[r2SCAN meta-GGA] Ca6K2Si4O15 (space group P2/c): main component Vzz of the EFG tensor at K = 2.11 ×10²¹ V/m², asymmetry parameter η of the K EFG tensor = 0.37, K quadrupolar coupling magnitude = 3.08 MHz, highest K NQR frequency = 1.58 MHz
[r2SCAN+rVV10] CuGdBaSeS2 (space group Cmcm): shortest Cu–S distance = 2.32 angstrom, shortest Cu–Se distance = 2.50 angstrom, shortest Gd–S distance = 2.79 angstrom, shortest Ba–Se distance = 3.21 angstrom
[r2SCAN meta-GGA] Ru3Sc4Ge (space group R-3m): average net Bader charge per Sc atom = 1.49 e, average net Bader charge per Ru atom = -1.54 e, average net Bader charge per Ge atom = -1.34 e
[r2SCAN meta-GGA] TiV4Mo (space group F-43m): bulk elastic modulus = 194 GPa
[r2SCAN meta-GGA] CaCuGe (space group P63/mmc): width of the hyperbolic region = 0.00 eV, mean imaginary part of the interband dielectric function from 800 to 2500 nm = 13
[r2SCAN+U] NbTiBa2O6 (space group Fm-3m): absorptive part of the interband relative permittivity at 3 eV = 0.11, absorptive part of the interband relative permittivity at 5 eV = 5.4
[r2SCAN shifted to the HSE06 gap+SOC] Pb2P2S6 (lead hexathiohypodiphosphate) (space group P21/c): photon energy at which the direct absorption coefficient reaches 1 μm⁻¹ = 2.83 eV, calculated energy difference ΔE (absorption onset minus band gap) = 0.17 eV, photon energy at which the direct absorption coefficient reaches 10 μm⁻¹ = 2.96 eV, 589 nm absorption coefficient due to k-conserving transitions = 0.00 per μm, ideal solar conversion efficiency of a 0.5 micron thick PV cell without phonon-assisted absorption = 6.2 %
[r2SCAN meta-GGA] Sr3TiRuO7 (space group I4mm): degree of transport spin polarisation = -100 %